DFT results

## B2 rhodium aluminide in Pm-3m
GGA-PBEsol results
remark: not checked against measurements
EPC constant λ: 0.116
transport e-ph coupling strength λtr: 0.102
logarithmically averaged phonon energy ħω_log: 20.7 meV

## Co-terminated fluorite CoSi2(100) with a flat, clean surface, primitive surface mesh
LAK + Boltzmann transport results
remark: the same calculation in r2SCAN missed its lab check on pure metals
non-specularity 1 − p of electron scattering (0 if specular): 0.299
surface-scattering contribution to the resistivity–thickness product per surface, thick-film limit: 4.87 μΩ cm nm
surface diffuseness 1 − p of the unrelaxed structure (0 = fully specular): 0.302
thickness-normalized surface resistivity contribution, Δρ·t per surface, thick film, hypothetical perfectly diffuse surface: 16.28 μΩ cm nm